1. Zr7Co2Au2 (space group Imm2, no. 44): r2SCAN meta-GGA states at the Fermi level 0.78 per eV per atom
2. Mg14VZn (space group Amm2): r2SCAN meta-GGA states at the Fermi level 0.33 per eV per atom